{"compound": "hydrogen at an interstitial site near the junction of orthorhombic-phase HfO2(100) and amorphous Al2O3", "system": "6.3 Å deep on the o-HfO2 side of interface 2, +1 charge state bonded to 1 O, -1 charge state bonded to 2 Hf", "method": "HSE06", "remark": "one site in one model; the H stays a proton, with its electrons on the stack's own atoms", "total spin magnetisation in charge state 0 [μB]": 1, "shortest interatomic distance from the H atom to a bonded neighbour, O, charge state 0 [Å]": 1.047, "intrinsic atomic orbital (IAO) partial charge of H in charge state 0 [e]": 0.25, "Hirshfeld spin population of the most spin-polarized atom, Hf, charge state 0 [μB]": 0.21}
{"compound": "interstitial C near the interface of nitrided SiO2 on 4H-SiC(11-20)", "system": "0.9 Å into the 4H-SiC from interface 2, bonded to 1 C + 2 Si at charge +2, bonded to 4 Si at charge -2", "method": "HSE06", "remark": "one site in one model; the defect moves or rebonds away from this site", "total spin magnetisation in charge state -1 [μB]": 1, "shortest interatomic distance from the C atom to a bonded neighbour, Si, charge state -1 [Å]": 1.862, "intrinsic atomic orbital (IAO) partial charge of C in charge state -1 [e]": -1.07, "Hirshfeld spin population of the most spin-polarized atom, C, charge state -1 [μB]": 0.45}